Calculated properties

As on Al's site in Ga3AlP4 (space group P-43m) (an ordered alloy) was studied in HSE06 hybrid DFT, where its emission FWHM at 300 K for electron capture in charge state +2 equals 0.28 eV.
Within HSE06 hybrid DFT, Ba_Al in monoclinic Al7BN8 (space group Cm) (alloy with ordered site occupancy, 4b crystallographic site with 4 adjacent nitrogen atoms, 1.90 Å away on average) (remark: a lower state may be missing; not checked against measurements) is found to have an emission FWHM at 300 K for electron capture in charge state 0 of 0.60 eV.
Within DD-RSH-CAM, Au_Zn in cubic ordered Mg0.25Zn0.75Se (space group P-43m) (ordered alloy) (remark: a lower state may be missing; this method missed its lab check on levels) is found to have an emission FWHM at 300 K for electron capture in charge state 0 of 0.29 eV.
Within HSE06 hybrid DFT, Ca_Sc in monoclinic ordered Sc0.125Al0.875N (space group Cm) (ordered alloy) (remark: a lower state may be missing; not checked against measurements) is found to have an emission FWHM at 300 K for electron capture in charge state 0 of 0.62 eV.
K_Si in orthorhombic Si2CN4 (space group Aea2) was studied in HSE06 hybrid DFT, where its emission FWHM at 300 K for electron capture in charge state -2 equals 0.80 eV.
P on Se's site in MgZn7Se8 (space group F-43m) (an ordered alloy, on the 16e site with 3 Zn + 1 Mg neighbours at a mean 2.47 Å) was studied in DD-RSH-CAM (remark: a lower state may be missing; this method missed its lab check on levels), where its emission FWHM at 300 K for electron capture in charge state 0 equals 0.40 eV.
Within DD-RSH-CAM, Re on Nb's site in ferroelectric LiNbO3 (space group R3c) is found to have a PL FWHM (300 K, hole capture, initial charge +1) of 0.77 eV.
Within HSE06 hybrid DFT, Cr_Ga in cubic ordered Ga0.875Al0.125As (space group F-43m) (ordered alloy, Wyckoff position 4a, coordinated by 4 As at an average distance of 2.46 Å) (remark: this method missed its lab check on levels) is found to have an emission FWHM at 300 K for electron capture in charge state 0 of 0.20 eV.
N_i in cubic ordered Ga0.25Al0.75P (space group P-43m) (ordered alloy) was studied in HSE06 hybrid DFT (remark: a lower state may be missing; this method missed its lab check on levels), where its PL FWHM (300 K, hole capture, initial charge -1) equals 0.47 eV.
Fe_Y in cubic Y2O3 (lattice site of multiplicity 8 and Wyckoff letter a, bonded to 6 O, bond lengths averaging 2.28 Å) was studied in DD-RSH-CAM (remark: this method missed its lab check on levels), where its PL FWHM (300 K, hole capture, initial charge -1) equals 0.76 eV.
Within HSE06 hybrid DFT, Pt on Ga's site in zinc-blende GaSb (space group F-43m) (remark: an unsure finite-size correction) is found to have an emission FWHM at 300 K for electron capture in charge state 0 of 0.22 eV.
Within HSE06 hybrid DFT, Br_Te in alpha-MoTe2 (remark: this method missed its lab check on levels) is found to have a PL FWHM (300 K, hole capture, initial charge 0) of 0.23 eV.
Li_Al in normal spinel MgAl2O4 was studied in HSE06 hybrid DFT, where its emission FWHM at 300 K for electron capture in charge state -1 equals 0.78 eV.
Sn_As in cubic ordered In0.25Al0.75As (space group P-43m) (ordered alloy) was studied in HSE06 hybrid DFT (remark: not checked against measurements), where its emission FWHM at 300 K for electron capture in charge state 0 equals 0.30 eV.
Er_Hf in tetragonal HfSiO4 (space group I4_1/amd) was studied in DD-RSH-CAM (remark: a lower state may be missing; a charge may not be stable; this method missed its lab check on levels), where its emission FWHM at 300 K for electron capture in charge state 0 equals 0.83 eV.
Within HSE06 hybrid DFT, a vanadium dopant on a Ga site in luzonite-type Ga0.75Al0.25As (ordered alloy) (remark: this method missed its lab check on levels) is found to have a PL FWHM (300 K, hole capture, initial charge -1) of 0.23 eV.
Au_Sc in bixbyite Sc2O3 (24d site, 6-fold O coordination, mean distance 2.12 Å) was studied in DD-RSH-CAM, where its PL FWHM (300 K, hole capture, initial charge -1) equals 0.78 eV.
Within HSE06 hybrid DFT, Ti_Cd in CdTe (remark: this method missed its lab check on levels) is found to have an emission FWHM at 300 K for electron capture in charge state +1 of 0.25 eV.
Within DD-RSH-CAM, Rh_Al in cubic ordered AlSb0.125As0.875 (space group F-43m) (ordered alloy, 16e Wyckoff site, mixed As3Sb1 coordination shell, average bond length 2.49 Å) is found to have a PL FWHM (300 K, hole capture, initial charge -1) of 0.24 eV.
Cr_Zn in cubic ordered ZnSe0.25S0.75 (space group P-43m) (ordered alloy) was studied in DD-RSH-CAM (remark: this method missed its lab check on levels), where its emission FWHM at 300 K for electron capture in charge state +1 equals 0.41 eV.